DFT results

chlorine–zinc neutral-atom pair in isolation, lowest electronic state found, relative to the separate atoms
functional: scalar-relativistic LDA
remark: not checked against measurements
interatomic potential at 0.5 Å: 983.1 eV
interatomic potential at 0.6 Å: 537.8 eV
interatomic potential at 0.7 Å: 297.8 eV
interatomic potential at 0.8 Å: 174.1 eV
interatomic potential at 0.9 Å: 107.3 eV
interatomic potential at 1 Å: 68.19 eV

calcium–iridium neutral-atom pair in isolation, lowest electronic state found, relative to the separate atoms
functional: scalar-relativistic Hartree-Fock
remark: not checked against measurements; lacks spin-orbit coupling, which matters here
interatomic potential at 1.6 Å: 9.391 eV
interatomic potential at 1.8 Å: 4.687 eV
interatomic potential at 2 Å: 2.534 eV

an isolated pair of neutral Kr and Zr atoms, lowest electronic state found, relative to the separate atoms
functional: scalar-relativistic ωB97M-V
remark: not checked against measurements
interatomic potential at 1.3 Å: 62.82 eV
interatomic potential at 1.4 Å: 43.27 eV
interatomic potential at 1.5 Å: 30.02 eV
interatomic potential at 1.6 Å: 20.91 eV
interatomic potential at 1.8 Å: 10.15 eV
interatomic potential at 2 Å: 4.812 eV

hafnium–iridium neutral-atom pair in isolation, lowest electronic state found, relative to the separate atoms
functional: scalar-relativistic Hartree-Fock
remark: not checked against measurements; lacks spin-orbit coupling, which matters here
interatomic potential at 1.1 Å: 165.5 eV
interatomic potential at 1.2 Å: 100.4 eV
interatomic potential at 1.3 Å: 60.71 eV
interatomic potential at 1.4 Å: 36.17 eV
interatomic potential at 1.5 Å: 21.08 eV
interatomic potential at 1.6 Å: 11.83 eV

iridium–lead neutral-atom pair in isolation, lowest electronic state found, relative to the separate atoms
functional: scalar-relativistic PBE0
remark: not checked against measurements; lacks spin-orbit coupling, which matters here
interatomic potential at 1.2 Å: 154.7 eV
interatomic potential at 1.3 Å: 100.3 eV
interatomic potential at 1.4 Å: 64.82 eV
interatomic potential at 1.5 Å: 40.90 eV
interatomic potential at 1.6 Å: 25.22 eV
interatomic potential at 1.8 Å: 8.259 eV

an isolated pair of neutral Kr and Rh atoms, lowest electronic state found, relative to the separate atoms
functional: scalar-relativistic PBE0
remark: not checked against measurements
interatomic potential at 1.3 Å: 48.07 eV
interatomic potential at 1.4 Å: 31.10 eV
interatomic potential at 1.5 Å: 20.14 eV
interatomic potential at 1.6 Å: 13.00 eV
interatomic potential at 1.8 Å: 5.080 eV
interatomic potential at 2 Å: 1.740 eV

an isolated pair of neutral In and Pt atoms, lowest electronic state found, relative to the separate atoms
functional: scalar-relativistic r2SCAN
remark: not checked against measurements
interatomic potential at 0.9 Å: 479.0 eV
interatomic potential at 1 Å: 303.4 eV

an isolated pair of neutral Al and Cu atoms, lowest electronic state found, relative to the separate atoms
functional: scalar-relativistic PBE0
remark: not checked against measurements
interatomic potential at 1.8 Å: -0.261 eV
interatomic potential at 2 Å: -1.565 eV

zinc–technetium neutral-atom pair in isolation, lowest electronic state found, relative to the separate atoms
functional: scalar-relativistic Hartree-Fock
remark: not checked against measurements
interatomic potential at 1.3 Å: 40.90 eV
interatomic potential at 1.4 Å: 28.22 eV
interatomic potential at 1.5 Å: 19.31 eV
interatomic potential at 1.6 Å: 13.46 eV
interatomic potential at 1.8 Å: 6.701 eV
interatomic potential at 2 Å: 3.385 eV

neon–rhenium neutral-atom pair in isolation, lowest electronic state found, relative to the separate atoms
functional: scalar-relativistic r2SCAN
remark: not checked against measurements; lacks spin-orbit coupling, which matters here
interatomic potential at 0.9 Å: 124.8 eV
interatomic potential at 1 Å: 80.15 eV
interatomic potential at 1.1 Å: 51.98 eV
interatomic potential at 1.2 Å: 33.91 eV
interatomic potential at 1.3 Å: 21.77 eV
interatomic potential at 1.4 Å: 14.19 eV

rhodium–thallium neutral-atom pair in isolation, lowest electronic state found, relative to the separate atoms
functional: scalar-relativistic PBE0
remark: not checked against measurements; lacks spin-orbit coupling, which matters here
interatomic potential at 1.8 Å: 7.319 eV
interatomic potential at 2 Å: 1.484 eV
interatomic potential at 2.2 Å: -0.930 eV
interatomic potential at 2.4 Å: -1.821 eV

strontium–tantalum neutral-atom pair in isolation, lowest electronic state found, relative to the separate atoms
functional: scalar-relativistic PBE0
remark: not checked against measurements
interatomic potential at 0.35 Å: 9389.8 eV
interatomic potential at 0.4 Å: 6435.3 eV
interatomic potential at 0.45 Å: 4538.4 eV
interatomic potential at 0.5 Å: 3234.8 eV
interatomic potential at 0.6 Å: 1691.5 eV
interatomic potential at 0.7 Å: 957.5 eV

an isolated pair of neutral Sn and Re atoms, lowest electronic state found, relative to the separate atoms
functional: scalar-relativistic MP2
remark: not checked against measurements; lacks spin-orbit coupling, which matters here
interatomic potential at 1.1 Å: 188.7 eV
interatomic potential at 1.2 Å: 123.5 eV
interatomic potential at 1.3 Å: 81.17 eV
interatomic potential at 1.4 Å: 53.66 eV
interatomic potential at 1.5 Å: 35.14 eV
interatomic potential at 1.6 Å: 23.25 eV

an isolated pair of neutral Sn and Tl atoms, lowest electronic state found, relative to the separate atoms
functional: scalar-relativistic MP2
remark: not checked against measurements; lacks spin-orbit coupling, which matters here
interatomic potential at 2 Å: 3.253 eV
interatomic potential at 2.2 Å: 0.392 eV
interatomic potential at 2.4 Å: -1.157 eV
interatomic potential at 2.6 Å: -1.801 eV

tin–lanthanum neutral-atom pair in isolation, lowest electronic state found, relative to the separate atoms
functional: scalar-relativistic PBE0
remark: not checked against measurements
interatomic potential at 0.8 Å: 758.3 eV
interatomic potential at 0.9 Å: 480.0 eV
interatomic potential at 1 Å: 307.7 eV
interatomic potential at 1.1 Å: 202.7 eV
interatomic potential at 1.2 Å: 137.3 eV
interatomic potential at 1.3 Å: 94.90 eV

fluorine–ruthenium neutral-atom pair in isolation, lowest electronic state found, relative to the separate atoms
functional: scalar-relativistic Hartree-Fock
remark: not checked against measurements
interatomic potential at 1.1 Å: 30.88 eV
interatomic potential at 1.2 Å: 18.12 eV
interatomic potential at 1.3 Å: 9.949 eV
interatomic potential at 1.4 Å: 4.909 eV
interatomic potential at 1.5 Å: 1.718 eV
interatomic potential at 1.6 Å: -0.621 eV

krypton–iodine neutral-atom pair in isolation, lowest electronic state found, relative to the separate atoms
functional: scalar-relativistic r2SCAN
remark: not checked against measurements
interatomic potential at 0.3 Å: 11135.7 eV
interatomic potential at 0.35 Å: 7618.1 eV
interatomic potential at 0.4 Å: 5279.1 eV
interatomic potential at 0.45 Å: 3743.2 eV
interatomic potential at 0.5 Å: 2749.5 eV
interatomic potential at 0.6 Å: 1596.3 eV

an isolated pair of neutral Sc and Tc atoms, lowest electronic state found, relative to the separate atoms
functional: scalar-relativistic Hartree-Fock
remark: not checked against measurements
interatomic potential at 2 Å: 2.605 eV

strontium–rhodium neutral-atom pair in isolation, lowest electronic state found, relative to the separate atoms
functional: scalar-relativistic ωB97M-V
remark: not checked against measurements
interatomic potential at 0.7 Å: 841.4 eV
interatomic potential at 0.8 Å: 513.6 eV
interatomic potential at 0.9 Å: 310.0 eV
interatomic potential at 1 Å: 187.3 eV
interatomic potential at 1.1 Å: 114.3 eV
interatomic potential at 1.2 Å: 70.13 eV

magnesium–chlorine neutral-atom pair in isolation, lowest electronic state found, relative to the separate atoms
functional: scalar-relativistic PBE0
remark: not checked against measurements
interatomic potential at 1.5 Å: 5.284 eV
interatomic potential at 1.6 Å: 1.943 eV
interatomic potential at 1.8 Å: -1.691 eV
interatomic potential at 2 Å: -3.060 eV

neon–lead neutral-atom pair in isolation, lowest electronic state found, relative to the separate atoms
functional: scalar-relativistic CCSD(T)
remark: not checked against measurements
interatomic potential at 0.35 Å: 3439.3 eV
interatomic potential at 0.4 Å: 2417.4 eV
interatomic potential at 0.45 Å: 1741.9 eV
interatomic potential at 0.5 Å: 1275.3 eV
interatomic potential at 0.6 Å: 712.6 eV
interatomic potential at 0.7 Å: 421.3 eV

krypton–hafnium neutral-atom pair in isolation, lowest electronic state found, relative to the separate atoms
functional: scalar-relativistic CCSD(T)
remark: not checked against measurements; lacks spin-orbit coupling, which matters here
interatomic potential at 3 Å: 0.280 eV
interatomic potential at 3.25 Å: 0.150 eV
interatomic potential at 3.5 Å: 0.071 eV

an isolated pair of neutral Co and Bi atoms, lowest electronic state found, relative to the separate atoms
functional: scalar-relativistic PBE0
remark: not checked against measurements
interatomic potential at 0.35 Å: 7949.2 eV
interatomic potential at 0.4 Å: 5446.9 eV
interatomic potential at 0.45 Å: 3859.3 eV
interatomic potential at 0.5 Å: 2787.4 eV
interatomic potential at 0.6 Å: 1484.2 eV
interatomic potential at 0.7 Å: 830.6 eV

copper–zirconium neutral-atom pair in isolation, lowest electronic state found, relative to the separate atoms
functional: scalar-relativistic PBE0
remark: not checked against measurements
interatomic potential at 2 Å: -0.394 eV
interatomic potential at 2.2 Å: -1.405 eV

helium–molybdenum neutral-atom pair in isolation, lowest electronic state found, relative to the separate atoms
functional: scalar-relativistic MP2
remark: not checked against measurements
interatomic potential at 2.2 Å: 0.413 eV
interatomic potential at 2.4 Å: 0.266 eV
interatomic potential at 2.6 Å: 0.169 eV
interatomic potential at 2.8 Å: 0.106 eV
interatomic potential at 3 Å: 0.064 eV

an isolated pair of neutral Ni and Se atoms, lowest electronic state found, relative to the separate atoms
functional: scalar-relativistic PBE0
remark: not checked against measurements
interatomic potential at 0.6 Å: 835.0 eV
interatomic potential at 0.7 Å: 482.5 eV
interatomic potential at 0.8 Å: 284.4 eV
interatomic potential at 0.9 Å: 164.9 eV
interatomic potential at 1 Å: 97.10 eV
interatomic potential at 1.1 Å: 58.35 eV

neon–selenium neutral-atom pair in isolation, lowest electronic state found, relative to the separate atoms
functional: scalar-relativistic CCSD(T)
remark: not checked against measurements
interatomic potential at 0.15 Å: 11265.0 eV
interatomic potential at 0.2 Å: 6529.5 eV
interatomic potential at 0.25 Å: 4169.7 eV
interatomic potential at 0.3 Å: 2739.2 eV
interatomic potential at 0.35 Å: 1859.6 eV
interatomic potential at 0.4 Å: 1302.1 eV

krypton–thallium neutral-atom pair in isolation, lowest electronic state found, relative to the separate atoms
functional: scalar-relativistic r2SCAN
remark: not checked against measurements
interatomic potential at 0.35 Å: 9957.5 eV
interatomic potential at 0.4 Å: 6880.7 eV
interatomic potential at 0.45 Å: 4850.1 eV
interatomic potential at 0.5 Å: 3454.3 eV
interatomic potential at 0.6 Å: 1869.1 eV
interatomic potential at 0.7 Å: 1095.4 eV

an isolated pair of neutral Cr and Ag atoms, lowest electronic state found, relative to the separate atoms
functional: scalar-relativistic Hartree-Fock
remark: not checked against measurements
interatomic potential at 0.6 Å: 1021.9 eV
interatomic potential at 0.7 Å: 567.6 eV
interatomic potential at 0.8 Å: 332.9 eV
interatomic potential at 0.9 Å: 205.5 eV
interatomic potential at 1 Å: 131.7 eV
interatomic potential at 1.1 Å: 86.91 eV

carbon–titanium neutral-atom pair in isolation, lowest electronic state found, relative to the separate atoms
functional: scalar-relativistic MP2
remark: not checked against measurements
interatomic potential at 0.1 Å: 9692.3 eV
interatomic potential at 0.125 Å: 6804.1 eV
interatomic potential at 0.15 Å: 5016.5 eV
interatomic potential at 0.2 Å: 2953.7 eV
interatomic potential at 0.25 Å: 1850.4 eV
interatomic potential at 0.3 Å: 1219.5 eV

tungsten–lead neutral-atom pair in isolation, lowest electronic state found, relative to the separate atoms
functional: scalar-relativistic CCSD(T)
remark: not checked against measurements
interatomic potential at 0.9 Å: 559.8 eV
interatomic potential at 1 Å: 349.3 eV
interatomic potential at 1.1 Å: 224.3 eV

lutetium–tungsten neutral-atom pair in isolation, lowest electronic state found, relative to the separate atoms
functional: scalar-relativistic PBE0
remark: not checked against measurements
interatomic potential at 0.9 Å: 433.1 eV
interatomic potential at 1 Å: 255.6 eV